r2SCAN+rVV10 gives the zinc-blende phase of Al0.75Sc0.25N in which silicon substitutes for 8.33% of the cations and carbon for 8.33% of the anions (cell and ions relaxed to zero stress, single Al32Sc12Si4C4N44 SQS cell) an effective coordination number of N of 3.8, a mean bond length of N of 1.928 Å, an effective coordination number of C of 3.8 and a mean bond length of C of 1.917 Å.

r2SCAN+rVV10 predicts that layered hexagonal GaN co-doped with 8.33 cat% Sr and 8.33 cat% Si, held flat (cell and ions relaxed to zero stress, single Ga40Sr4Si4N48 SQS cell) has an effective coordination number of N of 3.5 and a mean bond length of N of 1.952 Å.

r2SCAN+rVV10 gives rock salt GaN with Be on 25% of the cation sites and Hf on 25% of the cation sites (stress-free, one quasi-random Ga24Be12Hf12N48 cell) an effective coordination number of N of 3.7 and a mean bond length of N of 1.953 Å.

r2SCAN+rVV10 gives Sr+Ge co-substituted AlN in the zinc blende structure (cation site fractions: Sr 4.17%, Ge 4.17%) (cell and ions relaxed to zero stress, single Al44Sr2Ge2N48 SQS cell) an effective coordination number of N of 3.8 and a mean bond length of N of 1.896 Å.

r2SCAN+rVV10 gives layered hexagonal (held flat) AlN with Be on 4.17% of the cation sites and Ti on 4.17% of the cation sites (stress-free, one quasi-random Al44Be2Ti2N48 cell) an effective coordination number of N of 4.6 and a mean bond length of N of 1.940 Å.

r2SCAN+rVV10 gives layered hexagonal GaN co-doped with 8.33 cat% Zn and 8.33 cat% Si, held flat (Ga40Zn4Si4N48 SQS supercell, one configuration, coherent with wurtzite (0001) at +2% biaxial strain) an effective coordination number of N of 3.3 and a mean bond length of N of 1.880 Å.

r2SCAN+rVV10 predicts that layered hexagonal AlN co-doped with 16.7 cat% Ca and 16.7 cat% Ti, held flat (Al32Ca8Ti8N48 SQS supercell, one configuration, coherent with wurtzite (0001) at +3% biaxial strain) has an effective coordination number of N of 3.8 and a mean bond length of N of 1.945 Å.

r2SCAN+rVV10 predicts that Zn+Sn co-substituted AlN in the zinc blende structure (cation site fractions: Zn 8.33%, Sn 8.33%) (cell and ions relaxed to zero stress, single Al40Zn4Sn4N48 SQS cell) has an effective coordination number of N of 3.9 and a mean bond length of N of 1.911 Å.

r2SCAN+rVV10 predicts that layered hexagonal GaN co-doped with 8.33 cat% Zn and 8.33 cat% Hf, held flat (Ga40Zn4Hf4N48 SQS supercell, one configuration, coherent with wurtzite (0001) at -2% biaxial strain) has an effective coordination number of N of 3.1 and a mean bond length of N of 1.842 Å.

r2SCAN+rVV10 gives layered hexagonal GaN co-doped with 8.33 cat% Zn and 8.33 cat% Zr, held flat (Ga40Zn4Zr4N48 SQS supercell, one configuration, coherent with wurtzite (0001) at -2% biaxial strain) an effective coordination number of N of 3.1 and a mean bond length of N of 1.843 Å.

r2SCAN+rVV10 gives layered hexagonal GaN co-doped with 8.33 cat% Sr and 8.33 cat% Hf, held flat (cell and ions relaxed to zero stress, single Ga40Sr4Hf4N48 SQS cell) an effective coordination number of N of 3.5 and a mean bond length of N of 1.981 Å.

r2SCAN+rVV10 predicts that layered hexagonal (held flat) AlN with Be on 16.7% of the cation sites and Sn on 16.7% of the cation sites (stress-free, one quasi-random Al32Be8Sn8N48 cell) has an effective coordination number of N of 3.8 and a mean bond length of N of 1.917 Å.